KSbTe₂ (space group R3̄m, no. 166), temperature: 600, bands: hse06, doping: 20 | Boltzmann transport at a constant relaxation time (r2SCAN's bands fitted to HSE06's, with spin-orbit coupling) | Seebeck coefficient with 10²⁰ holes per cm³ at 600 K from the bands alone: 371 μV/K | conductivity mass with 10²⁰ holes per cm³ at 600 K: 1.12 mₑ | complexity factor with 10²⁰ holes per cm³ at 600 K: 7.0 | peak power factor with holes at 600 K for 10 fs: 70.5 μW/(cm K²) | peak power factor with holes at 600 K for 10 fs along the best axis: 103.0 μW/(cm K²) | ratio of the best axis's peak power factor with holes at 600 K to the worst axis's at that doping: 18.7
Li₄SrBi₂ (space group P6₃/mmc, no. 194), temperature: 600, bands: hse06, doping: 20 | Boltzmann transport at a constant relaxation time (r2SCAN's bands fitted to HSE06's, with spin-orbit coupling) | Seebeck coefficient with 10²⁰ holes per cm³ at 600 K from the bands alone: 102 μV/K | conductivity mass with 10²⁰ holes per cm³ at 600 K: 0.38 mₑ | complexity factor with 10²⁰ holes per cm³ at 600 K: 1.1 | peak power factor with holes at 600 K for 10 fs: 7.7 μW/(cm K²) | peak power factor with holes at 600 K for 10 fs along the best axis: 19.6 μW/(cm K²) | ratio of the best axis's peak power factor with holes at 600 K to the worst axis's at that doping: 2.1
Y₂SiCl₂ (space group P6₃mc, no. 186), temperature: 600, bands: hse06, doping: 20 | Boltzmann transport at a constant relaxation time (r2SCAN's bands fitted to HSE06's, with spin-orbit coupling) | Seebeck coefficient with 10²⁰ holes per cm³ at 600 K from the bands alone: 263 μV/K | conductivity mass with 10²⁰ holes per cm³ at 600 K: 1.07 mₑ | complexity factor with 10²⁰ holes per cm³ at 600 K: 2.4 | peak power factor with holes at 600 K for 10 fs: 25.7 μW/(cm K²) | peak power factor with holes at 600 K for 10 fs along the best axis: 38.5 μW/(cm K²) | ratio of the best axis's peak power factor with holes at 600 K to the worst axis's at that doping: 447.9
YTeCl (space group Pmmn, no. 59), temperature: 600, bands: hse06, doping: 20 | Boltzmann transport at a constant relaxation time (r2SCAN's bands fitted to HSE06's, with spin-orbit coupling) | Seebeck coefficient with 10²⁰ holes per cm³ at 600 K from the bands alone: 159 μV/K | conductivity mass with 10²⁰ holes per cm³ at 600 K: 0.50 mₑ | complexity factor with 10²⁰ holes per cm³ at 600 K: 1.7 | peak power factor with holes at 600 K for 10 fs: 14.2 μW/(cm K²) | peak power factor with holes at 600 K for 10 fs along the best axis: 29.8 μW/(cm K²) | ratio of the best axis's peak power factor with holes at 600 K to the worst axis's at that doping: 826.5